crystal & space group & system & method & result \\
\hline
Cd7S6Se & R3m & Te substituting for S (site 2 of 6), 1 in 18 & r2SCAN & unit cell dimension a 4.203 Å; unit cell dimension c 72.11 Å; average distance from the dopant site to its 4 nearest neighbors 2.782 Å; volume change per atom 1.616 % \\
Mg6Rh2Pt & P-3m1 & Ni atom occupying a Rh lattice site, 1 out of 8 & r2SCAN & unit cell dimension a 4.510 Å; unit cell dimension c 8.505 Å; average distance from the dopant site to its 14 nearest neighbors 2.958 Å; volume change per atom -0.057 % \\